Calculated properties

1. tetragonal AgIn2SbTe2 in No. 119, (116) surface plane, top layer AgIn2SbTe2, then AgIn2SbTe2, from the bulk band edges: HSE06 hybrid DFT electron affinity 4.64 eV
2. orthorhombic TaMoO4 in No. 65, (111) surface plane, top layer 2 O, then TaMo, from the bulk band edges: HSE06 hybrid DFT electron affinity 3.79 eV
3. orthorhombic Na4Ag2BiP in No. 38, V_{Ag}⁰, Ag-rich regime: r2SCAN meta-GGA formation energy E_f 1.13 eV
4. monoclinic As2Se2S in No. 12, Co_{As}, Wyckoff 4i, x = 0.29, y = 0, z = 0.87, growth conditions giving the defect its lowest formation energy: r2SCAN+rVV10 with HSE06 band edges (remark: further charges may be stable) ΔHf (EF = E_VBM + Eg/2) 0.30 eV